Compound  Space group  Case  Method  Remark  Result
monoclinic HfO₂  -  (V(O) + F(O)) complex, on O bonded to 4 Hf at 2.20 Å on average and O bonded to 3 Hf at 2.08 Å on average, magnetization 0 μB per cell at charge +1 and 1 μB per cell at charge 0  HISS + one-dimensional multiphonon theory with HSE06 coupling  near or past the s-wave limit, so it only shows fast capture; such values missed their lab check badly, and real capture can be far faster  σn(T = 300 K) for direct multiphonon capture of an electron at a defect of charge +1 2.1e-13 cm²
4H-SiC  P63mc  interstitial Pt, net spin 0 μB at charge 0 and 1 μB at charge -1  DD-r2SCAN + one-dimensional multiphonon theory with HSE06 coupling  from an extrapolated curve; such values missed their lab check badly, and real capture can be far faster  σn(T = 300 K) for direct multiphonon capture of an electron at a defect of charge 0 3.5e-14 cm²